Simulation summary

| formula | space group | case | method | remark | ΔE$_{sub}$ [eV] |
|---|---|---|---|---|---|
| Ir$_{2}$Si | Pnma | lithium atom occupying a silicon lattice site (Li$_\text{Si}$), 1 in 8 | r2SCAN+SOC | doubtful: it includes the strain energy of another functional's geometry | 1.08 |